{"compound": "low-density non-crystalline InGaZnO4 (mass density 5.53 g/cm³)", "system": "nearest metal to an H on metal at an O vacancy holding two H (charge +2)", "method": "HSE06 ΔSCF on r²SCAN geometries", "remark": "not checked against measurements; a learned potential made the glass; without the cell's charged background, about 0.2 eV higher per unit of positive charge; some sites include a lasting rearrangement of the glass", "site-averaged Ga 2p CLS (4 Ga sites, site BE minus mean Ga BE in the defect-free film) [eV]": 0.26, "lowest Ga 2p binding energy shift among 4 Ga sites with respect to the Ga average in the defect-free film [eV]": -0.01, "Ga 2p core-level binding energy shift relative to the Ga average in the defect-free film (maximum over 4 sites where the atom is Ga) [eV]": 0.60}